DFT results

Task: estimate the r2SCAN result for TiTaW2 (Fm-3m).
Answer: enthalpy of formation 0.0 eV/atom

Q: What does r2SCAN give for YReB2 (Pnma)?
A: The enthalpy of formation is -0.6 eV/atom.

Task: estimate the r2SCAN result for Cu2CdTiS4 (Pc).
Answer: enthalpy of formation -0.9 eV/atom

Q: What does HSE06 give for ZnSiAs2 (P-4m2)?
A: The enthalpy of formation is -0.2 eV/atom.
When ZnSiAs2 (I-42d) is measured, the formation enthalpy is -0.241 eV/atom.

Q: What does r2SCAN give for Mg4RhPd6As6 (Im-3m)?
A: The enthalpy of formation is -0.6 eV/atom.

Q: What does r2SCANh give for Ba2BiTaO6 (C2/m)?
A: The enthalpy of formation is -2.8 eV/atom.

Q: What does HSE06 give for ZnBe4Te4Se (R3m)?
A: The enthalpy of formation is -0.6 eV/atom.

Q: What does r2SCANh give for LiTaOF4 (P4/n)?
A: The enthalpy of formation is -3.4 eV/atom.

Q: What does HSEsol give for Hg3CdO4 (P-43m)?
A: The enthalpy of formation is -0.4 eV/atom.

Task: estimate the r2SCAN result for Mg3Zn7 (P6_3/mmc).
Answer: enthalpy of formation -0.1 eV/atom

Q: What does vdW-DF3-opt2 give for Ca2Mg2N (R-3m)?
A: The enthalpy of formation is -0.5 eV/atom.

Q: What does r2SCAN+rVV10 give for CsZnBrCl2 (Pnma)?
A: The enthalpy of formation is -1.7 eV/atom.

Task: estimate the r2SCAN+U result for MnSnGeO5 (Pnma).
Answer: enthalpy of formation -1.9 eV/atom

Task: estimate the r2SCAN+rVV10 result for Cs2CdTe2 (Ibam).
Answer: enthalpy of formation -1.1 eV/atom

Q: What does r2SCAN give for BaNi3O6 (C2/m)?
A: The enthalpy of formation is -1.5 eV/atom.

Q: What does r2SCAN give for MnTa2Si4N9 (P3m1)?
A: The enthalpy of formation is -1.1 eV/atom.

Q: What does r2SCAN give for C (Fd-3m)?
A: The enthalpy of formation is 0.1 eV/atom.
As measured, it has a formation enthalpy of 1.895 kJ/mol (diamond, 298 K).

Q: What does r2SCAN give for Sc2SeS (R3m)?
A: The enthalpy of formation is -2.0 eV/atom.

Q: What does r2SCAN give for Li2NbMoO6 (R3)?
A: The enthalpy of formation is -2.5 eV/atom.

Task: estimate the r2SCAN result for r-BN (R3m).
Answer: enthalpy of formation -1.4 eV/atom
In experiments on it, the formation enthalpy is -247.6 kJ/mol, or -1.283 eV/atom (r-BN (rhombohedral), 298 K, derived from measured w-BN to r-BN transformation enthalpy, transformation enthalpy calorimetry).

Q: What does r2SCAN give for Zn3BeSe4 (R3m)?
A: The enthalpy of formation is -0.8 eV/atom.

Q: What does r2SCAN give for Sr6Y2ZrN6 (P-31m)?
A: The enthalpy of formation is -1.1 eV/atom.

Task: estimate the r2SCAN result for BaSiO3 (P6_3/mmc).
Answer: enthalpy of formation -3.1 eV/atom
When BaSiO3 (P212121) is measured, the formation enthalpy is -388.7 kcal/mol (298 K).

Q: What does r2SCAN+rVV10 give for AgCuInGaTe4 (I-4)?
A: The enthalpy of formation is -0.3 eV/atom.